C9H9NO2 (space group P-1) | r²SCAN+rVV10 | elastic constant C24 0.0 GPa | elastic constant C25 0.4 GPa | elastic constant C26 -8.1 GPa | elastic constant C34 6.6 GPa | elastic constant C35 -5.5 GPa | elastic constant C36 -2.6 GPa
InSc2Te4 (space group Cmcm) | r²SCAN+rVV10 | elastic constant C44 23.0 GPa | elastic constant C55 9.3 GPa | elastic constant C66 29.8 GPa
Co3Al2Si3O12 (space group Ia-3d) | r²SCAN+U | elastic constant C11 318 GPa | elastic constant C12 122 GPa | elastic constant C44 92.8 GPa
C22H30O4S2Si2 (space group P-1) | r²SCAN+rVV10 | elastic constant C44 4.7 GPa | elastic constant C55 4.1 GPa | elastic constant C66 8.2 GPa | elastic constant C14 3.6 GPa | elastic constant C15 -1.7 GPa | elastic constant C16 -6.8 GPa
C10H8Br2CdN2 (space group Pban) | r²SCAN+rVV10 | elastic constant C11 125 GPa | elastic constant C12 5.8 GPa | elastic constant C13 9.2 GPa | elastic constant C22 29.0 GPa | elastic constant C23 9.6 GPa | elastic constant C33 24.9 GPa
SnNi4Sc (space group F-43m) | r2SCAN | elastic constant C11 231 GPa | elastic constant C12 135 GPa | elastic constant C44 81.7 GPa
PdAgAsO6 (space group P-31c) | r2SCAN | elastic constant C11 307 GPa | elastic constant C12 135 GPa | elastic constant C13 81.0 GPa | elastic constant C33 161 GPa | elastic constant C44 46.5 GPa | elastic constant C15 -6.8 GPa
LiGe3P3 (space group Pmc2_1) | r2SCAN | elastic constant C11 146 GPa | elastic constant C12 7.8 GPa | elastic constant C13 27.0 GPa | elastic constant C22 48.3 GPa | elastic constant C23 26.9 GPa | elastic constant C33 52.5 GPa
C4H10BaN8O6 (space group P-1) | r²SCAN+rVV10 | elastic constant C24 -2.6 GPa | elastic constant C25 4.4 GPa | elastic constant C26 -14.9 GPa | elastic constant C34 -0.1 GPa | elastic constant C35 18.1 GPa | elastic constant C36 2.2 GPa
Ti4Ca4O11 (space group P1) | r²SCAN+U | elastic constant C44 92.9 GPa | elastic constant C55 87.4 GPa | elastic constant C66 69.3 GPa | elastic constant C14 1.2 GPa | elastic constant C15 1.9 GPa | elastic constant C16 6.1 GPa
vacancy-ordered double perovskite PdRb2Cl6 | r²SCAN+rVV10 | elastic constant C11 30.3 GPa | elastic constant C12 14.6 GPa | elastic constant C44 13.9 GPa
TaZrTe4 (space group C2/m) | r²SCAN+rVV10 | elastic constant C44 26.1 GPa | elastic constant C55 19.9 GPa | elastic constant C66 23.5 GPa | elastic constant C15 -2.7 GPa | elastic constant C25 -5.9 GPa | elastic constant C35 -14.0 GPa
Ba3Ni6V2O24As4 (space group P1) | r²SCAN+U | elastic constant C11 188 GPa | elastic constant C12 41.4 GPa | elastic constant C13 75.3 GPa | elastic constant C22 66.3 GPa | elastic constant C23 44.9 GPa | elastic constant C33 180 GPa
Cr2WSi6 (space group C222) | r2SCAN | elastic constant C44 157 GPa | elastic constant C55 166 GPa | elastic constant C66 183 GPa
Sr2NF (space group Fd-3m) | r2SCAN | elastic constant C11 110 GPa | elastic constant C12 38.0 GPa | elastic constant C44 41.3 GPa
AgTeSe2 (space group P4/mmm) | r²SCAN+rVV10 | elastic constant C11 95.2 GPa | elastic constant C12 79.4 GPa | elastic constant C13 42.1 GPa | elastic constant C33 134 GPa | elastic constant C44 15.4 GPa | elastic constant C66 38.0 GPa